1. Ca2H3Br in P-3m1, neutral Ca interstitial, 54-atom cell, from the pure elements: LDA (remark: doubtful: it includes the strain energy of another functional's geometry) formation enthalpy 3.72 eV